tin at the Σ5 (210)[001] symmetric tilt grain boundary in bcc molybdenum, solute on a boundary-plane Mo site, areal density one per 0.89 nm²
functional: DFT-r2SCAN
remark: this method missed its lab check
energy of the segregated solute minus that of the solute on a substitutional site in bulk Mo: -0.37 eV

anatase TiO$_{2}$ supercell of 8 formula units with 1 In and 1 V substituting for Ti, most stable arrangement identified, cell fully relaxed at 0 GPa
functional: DFT-PBEsol
remark: the same calculation in r2SCAN+rVV10 missed its lab check; these methods wrongly put other TiO2 phases below rutile
total-energy difference (this phase minus rutile): -26.2 meV per formula unit

reaction Ti(N(CH3)2)2(Cp)* → Ti(N(CH3)2)2* + (Cp)* on Al-terminated γ-TiAl(110)
functional: harmonic transition-state theory on r2SCAN+rVV10//rev-vdW-DF2
remark: the same calculation in rev-vdW-DF2 missed its lab check on barriers; the saddle has no imaginary mode on a rigid slab; DFT didn't follow the whole path; the slab's lower magnetic state isn't used
log10 k$_{f}$(200 °C) in s⁻¹: -0.9
log10 k$_{f}$(300 °C) in s⁻¹: 1.9
log10 k$_{f}$(400 °C) in s⁻¹: 3.8

ZnGaInO$_{4}$ (P2/m), P$_{O}$, cation-ordered cell, O site with 3 In + 1 Zn neighbours and average bond length 2.12 Å, M = 1 μB at charge +6, M = 0 μB at charge +5
functional: HISS
remark: it has rearranged away from the named sites; one charge is never the lowest (negative U); an unsure charge correction; this method missed its lab check
(6+/5+) defect level above the top of the valence band: 0.96 eV
(6+/5+) defect level below the bottom of the conduction band: 3.08 eV

H interstitial near the amorphous HfO$_{2}$/amorphous SiO$_{2}$ interface, 0.7 Å inside a-SiO$_{2}$ from interface 2, coordinated by 1 O (q = +1) or 1 Hf (q = -1)
functional: DFT-HSE06
remark: one site in one model; a metastable level; the H stays a proton, with its electrons on the stack's own atoms; its depth differs with its charge; this method missed its lab check; includes rebonding
vertical charge transition level above the VBM of amorphous HfO$_{2}$ (charge 0 → +1): 3.18 eV
Franck-Condon shift in the final state of the 0 → +1 charge transition: 2.07 eV
ΔQ (+1/0): 14.3 amu^½ Å

surface-bound CH$_{3}$NC(CH$_{3}$)NCH$_{2}$ on aluminum-terminated RuAl(100)
functional: rev-vdW-DF2
nearest surface Al distance from adsorbate C: 2.07 Å
nearest surface Al distance from adsorbate N: 1.95 Å
largest C-N bond length inside the adsorbate: 1.49 Å
adsorbate C–C bond length: 1.51 Å

Ru(0001), with a quarter layer of O in hcp hollows (2×2), surface Ru atom (bonded to 9 Ru, and to Cl of the adsorbate; 1.2 Å below the adsorbate-free surface's top heavy atom; one of 3 alike) beside reacted Si(nPr)Cl3 (split into C3H7ClSi (on O and Ru) and 2 × Cl (on Ru)), coverage 0.99 per nm²
functional: r2SCAN+rVV10
remark: other products may be lower
minimum Ru–Ru bond length: 2.58 Å
d$_{max}$(Ru–Ru): 2.75 Å
bond length between surface Ru and adsorbate Cl: 2.55 Å

bare Si(100), with buckled dimers (p(2×2)), one impact of a neutral 25 eV Ar atom, incident along the normal, on a line that passes 1.31 Å from Si 0.7 Å below the top and 0.90 Å from Si 1.4 Å below the top, slab at 0 K, depths below the host's highest atom, negative above it
functional: r2SCAN molecular dynamics
remark: one trajectory, not a mean
instantaneous slab kinetic energy (t = 37.3 fs): 12.48 eV
instantaneous slab kinetic energy (t = 63.4 fs): 11.66 eV
instantaneous slab kinetic energy (t = 135 fs): 6.35 eV
instantaneous slab kinetic energy (t = 219 fs): 8.57 eV
instantaneous slab kinetic energy (t = 303 fs): 8.46 eV
instantaneous slab kinetic energy (t = 351 fs): 6.43 eV

loss of F⁻ from SeOF$_{2}$ on gas-phase electron attachment to leave neutral SeOF
functional: PBE0-D3(BJ)//ωB97X-D3(BJ)
remark: not checked against measurements
thermochemical threshold at 0 K: 0.37 eV

Cu replacing Ni at a (110) twin boundary in NiSi (MnP-type), segregant areal density 1.47 nm^-2
functional: RPBE
remark: not checked against measurements
segregation energy at the most favorable site relative to the corresponding bulk NiSi site, negative if segregating: -0.26 eV

pristine Pt(111), one impact of a neutral 6.8 eV Xe atom, polar angle of incidence 30°, impact parameters of 0.83 Å and 1.94 Å with respect to two first-layer Pt atoms, surface temperature 0 K
functional: r2SCAN molecular dynamics
remark: one trajectory, not a mean
total kinetic energy of the atoms remaining at the end of the 390 fs trajectory: 1.98 eV
end-of-run PE gain (after 390 fs): 1.25 eV
energy dissipated by the damping representing the surrounding solid by the end of the 390 fs run: 1.30 eV

amorphous In-Zn-O with In:Zn = 1:2, O atom (neighbours Zn at 1.91 Å (which has 4 O), Zn at 1.96 Å (4 O), Zn at 2.00 Å (4 O), In at 2.18 Å (5 O)), undefected host, quenched structure no. 1
functional: DFT-r2SCAN
remark: not checked against measurements; a learned potential made the glass
initial-state oxygen 1s core-electron binding energy minus its mean value in the film without defects: -0.29 eV

monoclinic HfO$_{2}$ (P2$_{1}$/c), Nb$_{Hf}$–Si$_{Hf}$ pair, charge +1, C1 symmetry, local vibrational mode: the 2nd highest of 2, mainly a stretch of O-Si
functional: PBEsol at r2SCAN's lattice
remark: its lab check passed, but had no case like this; may lie within the host's longitudinal optical band
harmonic vibrational frequency: 831 cm⁻¹

H-covered InN(0001), reaction GaH(g) + H* → GaH2* (insertion in a surface bond) at a surface In atom, H on three top atoms in four, 1.30 nm² cell
functional: transition-state theory on r2SCAN+rVV10
remark: not checked against measurements
log10(k/s⁻¹) from the adsorbed state at 400 °C: 5.5
log10(k/s⁻¹) from the adsorbed state at 550 °C: 6.8
log10(k/s⁻¹) from the adsorbed state at 700 °C: 7.7

amorphous SiO2 with 4.1 OH per nm², H2 adsorbed on a full inhibitor layer of (diethylamino)trimethylsilane (bound by SiMe3(NEt2) + H* → SiC3H9* + C4H11N; 2.8 per nm²), 1.45 nm² cell
functional: r2SCAN+rVV10
remark: one patch of a glass that a learned potential made; the slab has a lower form
μ$_{cell}$(after adsorption) − μ$_{cell}$(before adsorption), positive for the positive end outward: 0.01 e Å
ΔE$_{ZPE}$ of adsorption: 0.01 eV
harmonic ΔS of adsorption at 250 °C and 1 bar: -41 J/(mol K)

VHfP (Pnma), relaxed using the r2SCAN functional, b the shortest axis and c the longest
functional: DFT-PBEsol
ρ₀λ product along a (constant mean free path approximation): 17.4 ×10⁻¹⁶ Ω m²
ρ₀λ product along b (constant mean free path approximation): 23.6 ×10⁻¹⁶ Ω m²
c-axis ρ₀λ figure of merit in the constant-mean-free-path approximation: 18.8 ×10⁻¹⁶ Ω m²
constant-mean-free-path ρλ (harmonic mean over the three principal axes): 19.6 ×10⁻¹⁶ Ω m²

N_O in amorphous In-Zn oxide (In:Zn = 5:1), O site, first coordination shell in the undefected structure: 3 In at 2.04, 2.11, 2.15 Å
functional: HSE06 (relaxed in HSE06)
remark: a learned potential made the glass; not checked against measurements, and a related check on crystals missed; the RPA puts such levels lower in energy; one site in one model
(+/-) defect level below the bottom of the conduction band: 0.60 eV

gas-phase dissociative electron attachment e⁻ + WF5(NEtMe) → WF5⁻ + NEtMe
functional: B2GP-PLYP-D3(BJ)//ωB97X-D3(BJ)
remark: not checked against measurements
thermochemical threshold at 0 K: 1.07 eV

Pb-substituted m-phase HfO$_{2}$ (P21/c) with a Pb cation fraction of 9.38% and a compensating O-vacancy fraction of 4.69%, σ = 0, single SQS configuration, Hf$_{29}$Pb$_{3}$O$_{61}$
functional: DFT-PBEsol
mean static relative permittivity at constant strain: 20.4
smallest principal static relative permittivity, strain-clamped: 17.5
middle eigenvalue of the static dielectric tensor at fixed strain: 21.6
largest eigenvalue of the static dielectric tensor at fixed strain: 22.2

electron-induced heterolysis SiF$_{2}$(OH) → SiF$_{2}$⁺ + OH⁻ in the gas phase
functional: PBE0-D3(BJ)//ωB97X-D3(BJ)
remark: not checked against measurements
thermochemical threshold at 0 K: 12.49 eV

gaseous Ti(N(CH3)2)2Cl2, 10 Pa in N$_{2}$ carrier gas at 100 Pa
functional: unimolecular rate theory on ωB97M(2)//PBE0-D3(BJ)
remark: the same calculation in ωB97M-V missed its lab check on main-group rates
base-10 logarithm of the total one-step unimolecular dissociation rate in s⁻¹ at 100 °C: -11.9
base-10 logarithm of the total one-step unimolecular dissociation rate in s⁻¹ at 200 °C: -5.4
base-10 logarithm of the total one-step unimolecular dissociation rate in s⁻¹ at 300 °C: -2.3
base-10 logarithm of the total one-step unimolecular dissociation rate in s⁻¹ at 400 °C: 0.0
temperature needed for one-step unimolecular decomposition at a total rate of 0.01 s⁻¹: 310 °C

adsorbed Al(N(CH$_{3}$)$_{2}$)2Cl on the Al–Ir-terminated (110) surface of IrAl
functional: detailed balance with unit sticking on rev-vdW-DF2
remark: this method missed its lab check on binding energies
desorption rate constant at 200 °C, log10(k/s⁻¹): -10.9
desorption rate constant at 300 °C, log10(k/s⁻¹): -5.6
desorption rate constant at 400 °C, log10(k/s⁻¹): -1.8

Rh(111) with Bi in a quarter of its top layer
functional: DFT-PBEsol
remark: the added element's arrangement is assumed
workfunction: 4.29 eV

gaseous BH(NH3)⁺, doublet, cation of: amminehydridoboron
functional: ωB97X-D3(BJ)
B–H distance (center to ligand): 1.186 Å
internuclear separation R(B–N): 1.542 Å
hydrogen–boron–nitrogen angle: 120 °

the gas-phase dissociative ionization e⁻ + RuOI → RuI⁺ + O + 2 e⁻
functional: B2GP-PLYP-D3(BJ)//ωB97X-D3(BJ)
remark: not checked against measurements; a ground state's spin is unsure
thermochemical threshold at 0 K: 12.70 eV

clean TiC(100), HfCl4 adsorbed on a full inhibitor layer of butanethiol (bound by BuSH → C4H9S* + H*; 2.5 per nm²), 1.21 nm² supercell
functional: optB88-vdW//r2SCAN+rVV10
remark: not checked against measurements
energy change on adsorption of the intact molecule (negative if bound): -2.54 eV

gas-phase reaction Nb(NtBu)(NEt2)3 + HF → Nb(NtBu)F(NEt2)2 + HNEt2
functional: transition-state theory on ωB97M(2)//PBE0-D3(BJ)
remark: not checked against measurements; the reactants first form a complex; the barrier from the reactants' complex may be much higher
log10 of the rate per molecule in s⁻¹ at a co-reactant partial pressure of 100 Pa and 200 °C: 6.0
log10 of the rate per molecule in s⁻¹ at a co-reactant partial pressure of 100 Pa and 300 °C: 5.3
log10 of the rate per molecule in s⁻¹ at a co-reactant partial pressure of 100 Pa and 400 °C: 4.9

gaseous RhCp(PMe3)⁻, anion of: (cyclopentadienyl)(trimethylphosphine)rhodium
functional: ωB97M-V//ωB97X-D3(BJ)
ground-state 2S + 1 value: 2

CH$_{3}$CH(CH$_{3}$)CH$_{3}$(ads) → CH$_{3}$C(CH$_{3}$)CH$_{3}$(ads) + H(ads) on Si-terminated tetragonal WSi$_{2}$(112)
functional: rev-vdW-DF2
remark: not checked against measurements
reaction energy for separately adsorbed reactants and products: -0.85 eV

AlN, C$_{N}$–Ge$_{Al}$ pair, charge +1, Cs symmetry, atom: the defect's C, with 1 Ge and 3 Al as neighbours
functional: PBEsol at r2SCAN's lattice
highest single-atom vibrational wavenumber with all other atoms frozen: 750 cm⁻¹

amorphous In-Ga-Zn oxide (In:Ga:Zn = 4:2:3), Ga atom (neighbours O at 1.80, 1.80 and 1.86 Å; nearest metal Ga at 3.04 Å; 1.74 Å from the defect) at an O vacancy (charge +1; the missing O was bonded to 2 In and 1 Ga; nearest metals Ga at 1.7 Å, In at 2.0 Å, In at 2.1 Å, In at 3.1 Å and Ga at 3.2 Å)
functional: DFT-r2SCAN
remark: not checked against measurements; a learned potential made the glass; this method's Ga and In couplings were 30 to 70% too small in two measured radicals; the isotropic part lacks core polarization; this form is never the stable one in HSE06
isotropic average Tr(A)/3 of the ⁶⁹Ga hyperfine tensor: 577 MHz
⁶⁹Ga hyperfine tensor principal component with the smallest absolute value: 544 MHz
principal value of A(⁶⁹Ga) with the second-largest magnitude: 546 MHz
largest-magnitude principal value of the ⁶⁹Ga hyperfine tensor: 640 MHz

beta-SiC, Cu$_{Si}$, charge q = 0, 2S = 3, n$_{def}$ = 1×10²⁰ cm⁻³
functional: HSE06 (partly with r2SCAN force constants) + T-matrix and Boltzmann transport
remark: the same calculation in r2SCAN missed its lab check; leaves out scattering by the defect's spin or reorientation; may not be converged in the phonon mesh; from a small supercell, whose images affect the defect strongly
κ$_{L}$ (300 K, defect mass perturbation only): 305 W/(m·K)
κ$_{L}$ (300 K, defect IFC perturbation only): 315 W/(m·K)